Compound, Space group, Theory, Result, expt.
In2PbS4, Pnma, Boltzmann equation in r2SCAN+rVV10, fraction of the phonon thermal conductivity carried by interband tunneling at 300 K (r2SCAN BTE) 37.88 %; κL anisotropy (max/min) at 300 K from the r²SCAN phonon BTE 1.76; minimum over directions of the lattice thermal conductivity κl at 300 K from r2SCAN Boltzmann transport 0.61 W/(m·K); average phonon linewidth-to-frequency ratio at 300 K from the Boltzmann transport equation with r2SCAN 6.04 %; average lattice thermal conductivity at 300 K from the Boltzmann transport equation with r2SCAN 0.76 W/(m·K), -
Y2SiTe, R-3m, Boltzmann equation in r2SCAN, fraction of the phonon thermal conductivity carried by interband tunneling at 300 K (r2SCAN BTE) 0.45 %; average phonon linewidth-to-frequency ratio at 300 K from the Boltzmann transport equation with r2SCAN 0.51 %, -
NaLaScSbO6, Pc, Boltzmann equation in r2SCAN, fraction of the phonon thermal conductivity carried by interband tunneling at 300 K (r2SCAN BTE) 13.82 %; κL anisotropy (max/min) at 300 K from the r²SCAN phonon BTE 1.10; minimum over directions of the lattice thermal conductivity κl at 300 K from r2SCAN Boltzmann transport 3.33 W/(m·K); average phonon linewidth-to-frequency ratio at 300 K from the Boltzmann transport equation with r2SCAN 2.55 %; orientationally averaged κ_lat at 300 K from r2SCAN 3.51 W/(m·K), -
SnGa2Te, I-42d, Boltzmann equation in r2SCAN+rVV10, fraction of the phonon thermal conductivity carried by interband tunneling at 300 K (r2SCAN BTE) 1.59 %; κL anisotropy (max/min) at 300 K from the r²SCAN phonon BTE 1.15; minimum over directions of the lattice thermal conductivity κl at 300 K from r2SCAN Boltzmann transport 8.45 W/(m·K); average phonon linewidth-to-frequency ratio at 300 K from the Boltzmann transport equation with r2SCAN 1.20 %; mean phonon thermal conductivity κph at 300 K calculated using r2SCAN with van der Waals corrections 9.29 W/(m·K), -
TeSe3O, P1, Boltzmann equation in r2SCAN+rVV10, fraction of the phonon thermal conductivity carried by interband tunneling at 300 K (r2SCAN BTE) 25.76 %; κL anisotropy (max/min) at 300 K from the r²SCAN phonon BTE 1.32; minimum over directions of the lattice thermal conductivity κl at 300 K from r2SCAN Boltzmann transport 0.55 W/(m·K); average phonon linewidth-to-frequency ratio at 300 K from the Boltzmann transport equation with r2SCAN 7.33 %; average lattice thermal conductivity at 300 K from the Boltzmann transport equation with r2SCAN 0.63 W/(m·K), -
ZnMg2As2, P3m1, Boltzmann equation in r2SCAN, fraction of the phonon thermal conductivity carried by interband tunneling at 300 K (r2SCAN BTE) 11.95 %; κL anisotropy (max/min) at 300 K from the r²SCAN phonon BTE 1.73; minimum over directions of the lattice thermal conductivity κl at 300 K from r2SCAN Boltzmann transport 1.20 W/(m·K); average phonon linewidth-to-frequency ratio at 300 K from the Boltzmann transport equation with r2SCAN 4.11 %; orientationally averaged κ_lat at 300 K from r2SCAN 1.8 W/(m·K), -
UNa5O5, C2/m, Boltzmann equation in r2SCAN, fraction of the phonon thermal conductivity carried by interband tunneling at 300 K (r2SCAN BTE) 5.57 %; average phonon linewidth-to-frequency ratio at 300 K from the Boltzmann transport equation with r2SCAN 2.17 %, -
ZnAlAsS, R3m, Boltzmann equation in r2SCAN, fraction of the phonon thermal conductivity carried by interband tunneling at 300 K (r2SCAN BTE) 0.56 %; κL anisotropy (max/min) at 300 K from the r²SCAN phonon BTE 1.00; minimum over directions of the lattice thermal conductivity κl at 300 K from r2SCAN Boltzmann transport 17.53 W/(m·K); average phonon linewidth-to-frequency ratio at 300 K from the Boltzmann transport equation with r2SCAN 0.99 %; orientationally averaged κ_lat at 300 K from r2SCAN 17.5 W/(m·K), -
Zn3TeSe2, Cc, Boltzmann equation in r2SCAN+rVV10, fraction of the phonon thermal conductivity carried by interband tunneling at 300 K (r2SCAN BTE) 1.73 %; κL anisotropy (max/min) at 300 K from the r²SCAN phonon BTE 1.15; minimum over directions of the lattice thermal conductivity κl at 300 K from r2SCAN Boltzmann transport 10.34 W/(m·K); average phonon linewidth-to-frequency ratio at 300 K from the Boltzmann transport equation with r2SCAN 1.02 %; average lattice thermal conductivity at 300 K from the Boltzmann transport equation with r2SCAN 11.22 W/(m·K), -
YSbS3, P21/m, Boltzmann equation in r2SCAN+D4, fraction of the phonon thermal conductivity carried by interband tunneling at 300 K (r2SCAN BTE) 6.81 %; average lattice thermal conductivity at 300 K from the Boltzmann transport equation with r2SCAN 2.72 W/(m·K); average frequency-normalised phonon broadening at 300 K from r2SCAN including dispersion interactions 2.5 %, -
Be2ZnSe3, Cc, Boltzmann equation in r2SCAN, fraction of the phonon thermal conductivity carried by interband tunneling at 300 K (r2SCAN BTE) 0.63 %; κL anisotropy (max/min) at 300 K from the r²SCAN phonon BTE 1.16; minimum over directions of the lattice thermal conductivity κl at 300 K from r2SCAN Boltzmann transport 17.52 W/(m·K); average phonon linewidth-to-frequency ratio at 300 K from the Boltzmann transport equation with r2SCAN 0.55 %; average lattice thermal conductivity at 300 K from the Boltzmann transport equation with r2SCAN 19.27 W/(m·K); average lattice thermal conductivity at 300 K for a grain size of 20 nm (r2SCAN) 3.51 W/(m·K), -
Hf2CN4, P-3m1, Boltzmann equation in r2SCAN, fraction of the phonon thermal conductivity carried by interband tunneling at 300 K (r2SCAN BTE) 5.75 %; κL anisotropy (max/min) at 300 K from the r²SCAN phonon BTE 1.24; minimum over directions of the lattice thermal conductivity κl at 300 K from r2SCAN Boltzmann transport 3.11 W/(m·K); average phonon linewidth-to-frequency ratio at 300 K from the Boltzmann transport equation with r2SCAN 3.62 %; orientationally averaged κ_lat at 300 K from r2SCAN 3.59 W/(m·K), -
PdY3O, Cmcm, Boltzmann equation in r2SCAN, fraction of the phonon thermal conductivity carried by interband tunneling at 300 K (r2SCAN BTE) 9.02 %; average phonon linewidth-to-frequency ratio at 300 K from the Boltzmann transport equation with r2SCAN 3.58 %, -
Cs2Sb4O11, C2/m, Boltzmann equation in r2SCAN, fraction of the phonon thermal conductivity carried by interband tunneling at 300 K (r2SCAN BTE) 11.29 %; r2SCAN anisotropy ratio (max/min) of the lattice thermal conductivity κL at 300 K 1.3; lowest directional κL at 300 K (r2SCAN) 2.24 W/(m·K); r2SCAN average phonon linewidth-to-frequency ratio at 300 K 1.3 %; average lattice thermal conductivity at 300 K from the Boltzmann transport equation with r2SCAN 2.52 W/(m·K), -
orthorhombic tin monosulfide, Pnma, Boltzmann equation in r2SCAN+rVV10, fraction of the phonon thermal conductivity carried by interband tunneling at 300 K (r2SCAN BTE) 4.52 %; ratio of the largest to the smallest principal lattice thermal conductivity at 300 K in r2SCAN with van der Waals interactions 2.94; minimum over directions of the lattice thermal conductivity κl at 300 K from r2SCAN Boltzmann transport 1.43 W/(m·K); average frequency-normalised phonon broadening at 300 K from r2SCAN including dispersion interactions 2.2 %; average lattice thermal conductivity at 300 K from the Boltzmann transport equation with r2SCAN 2.47 W/(m·K), "thermal conductivity 3.03 W/(m K) (single crystal, 298 K, lattice part, before Se alloying)"
Sc4Ge3O12, P-1, Boltzmann equation in r2SCAN, fraction of the phonon thermal conductivity carried by interband tunneling at 300 K (r2SCAN BTE) 19.27 %; κL anisotropy (max/min) at 300 K from the r²SCAN phonon BTE 1.25; minimum over directions of the lattice thermal conductivity κl at 300 K from r2SCAN Boltzmann transport 4.20 W/(m·K); average phonon linewidth-to-frequency ratio at 300 K from the Boltzmann transport equation with r2SCAN 3.20 %; average lattice thermal conductivity at 300 K from the Boltzmann transport equation with r2SCAN 4.58 W/(m·K); average lattice thermal conductivity at 300 K for a grain size of 20 nm (r2SCAN) 2.72 W/(m·K), -